First-principles data

diamond cubic Si (Fd-3m), Au on Si's site next to Sb on Si's site, charge +1, spin 1/2, about Cs symmetry | r2SCAN on HSE06 geometries (remark: the ground state is unsure) | sum of Au atomic spin populations: 0.16 electrons | sum of Sb atomic spin populations: 0.01 electrons | sum of Si atomic spin populations: 0.83 electrons